Within DFT (r2SCAN), LiReMn2H6 (Fm-3m) is found to have a magnetic moment of 0.00 μB per atom.
Sr2FeAlO6 (P4/mmm) was studied in DFT (r2SCAN), where its largest atomic moment equals 2.51 μB, its magnetisation equals 0.00 T, its size of the spin polarisation at Fermi level equals 0.0 % and its lead of parallel spins over the best other order equals -8 meV per magnetic atom.
LiCu3Se3 (I4/mmm) was studied in r²SCAN+rVV10, where its density equals 5.45 g/cm³, its cohesive energy equals 3.55 eV/atom and its states at Fermi level equals 0.531 per eV per atom.
La2Co3O2Se4 (P-4m2) (transition: Néel) was studied in r²SCAN fit to orders, Monte Carlo, where its Néel temperature by the fit to orders equals 193 K.